* CoNiCu(112̄0) surface (No. 156), 3.7 Å film: GGA-PBEsol mean distance to the nearest neighbour 2.339 Å, distance between the film's outermost nuclei 2.453 Å, shortest distance between two atoms 2.175 Å
* AgCd (Pm-3m), (110) surface, 4.7 Å film: GGA-PBEsol (remark: doubtful) density of states within about 0.2 eV of the Fermi level 0.496 states/eV per atom